Simulation summary

According to r2SCAN, stillwellite-type lead borophosphate has an ordinary index of refraction no (E ⊥ c) of 1.841 and an index of refraction for c-polarized light of 1.878.
According to r2SCAN, LaTiTaO6 (C2) has a n for E ∥ (θ = 60° from z, φ = 0° from x) of 1.994, a refractive index nb (E ∥ b) of 2.198 and a n for E ∥ (θ = 30° from z, φ = 180° from x) of 2.231.